First-principles data

Ga2O3 (amorphous), one N2 molecule by r²SCAN+rVV10 (remark: not checked against measurements; a learned potential made the glass) -> ΔE_sol (free gas → lowest-energy site, negative if exothermic, median over 5 cells) 0.87 eV, median of the minimum-energy-site solution energies of 5 cells (ZPVE included, free gas as reference, negative means bound) 0.93 eV
InGaZnO4 (amorphous), one Kr atom by PBE0-D3(BJ) on r²SCAN+rVV10 geometries (remark: not checked against measurements; a learned potential made the glass; in some cells the energy may include a settling of the glass) -> ΔE_sol (free gas → lowest-energy site, negative if exothermic, median over 5 cells) 1.74 eV
amorphous hydrogenated silicon-rich nitride (SiN:H) with 13 atomic percent hydrogen (simulation cell Si52N56H16), one N2 molecule by r²SCAN on r²SCAN+rVV10 geometries (remark: not checked against measurements; the glass is a bond-switching model; for the intact gas, which may also react with the glass) -> ΔE_sol (free gas → lowest-energy site, negative if exothermic, median over 5 cells) 0.31 eV
La2Si2O7 (amorphous), one triplet O2 molecule by r²SCAN+rVV10 (remark: not checked against measurements; a learned potential made the glass; the search can miss sites where the gas takes an electron or reacts) -> ΔE_sol (free gas → lowest-energy site, negative if exothermic, median over 5 cells) 0.06 eV, median of the minimum-energy-site solution energies of 5 cells (ZPVE included, free gas as reference, negative means bound) 0.10 eV
Ta2O5 (amorphous), one Ne atom by r²SCAN on r²SCAN+rVV10 geometries (remark: not checked against measurements; a learned potential made the glass) -> ΔE_sol (free gas → lowest-energy site, negative if exothermic, median over 5 cells) 0.01 eV